DFT results

formula, symmetry, case, functional, remark, result
diffusion of the pair of substitutional Ge and a vacancy on Ni sites in bulk CsCl-type NiAl, -, -, PBEsol, not checked against measurements, activation energy for migration 2.72 eV
AlSc, No. 221, "vacancy-assisted Mo migration, occupying the Al lattice site, associated with a missing Al atom", RPBE on r²SCAN geometries, "not checked against measurements; the whole cell distorts, so it may depend on the cell's size; an upper bound; activation energies built on it missed their lab check", "migration barrier in all three dimensions 2.60 eV; highest saddle-point energy for solute jumps, relative to the most stable solute–vacancy pair 2.45 eV"
vanadium aluminum carbide (V2AlC), No. 194, "vacancy-assisted Zn migration, occupying the Al lattice site, associated with a missing Al atom", RPBE on r²SCAN geometries, not checked against measurements; activation energies built on it missed their lab check, "migration barrier within the (001) plane 0.73 eV; highest saddle-point energy for solute jumps, relative to the most stable solute–vacancy pair 0.63 eV"
zirconium diboride (ZrB2), No. 191, "vacancy-assisted Be migration, occupying the Zr lattice site, associated with a missing Zr atom", RPBE on r²SCAN geometries, not checked against measurements; an upper bound; activation energies built on it missed their lab check, "migration barrier within the (001) plane 4.29 eV; highest saddle-point energy for solute jumps, relative to the most stable solute–vacancy pair 0.56 eV"